hydroxylated m-ZrO$_2$($\bar{1}$11) at a bridging OH coverage of 4.5 nm⁻², surface Zr atom (bonded to 6 O, and to N of the adsorbate; 1.5 Å below the adsorbate-free surface's top heavy atom; one of 2 alike) beside the adsorbed product of the step O-H* + Hf(NMe2)4 → O-Hf(NMe2)3* + HNMe2, 0.75 nm⁻² coverage by r2SCAN ΔSCF on r2SCAN+rVV10 geometries (remark: its lab check passed, but had no case like this; its calibration, in a metal, may not carry over; the product may have lower forms; less sure for a transition metal in a compound) → E$_B$(Zr 3d5/2) (adsorbate-free surface E$_{vac}$ = 0, calibrated to one experimental line) 186.03 eV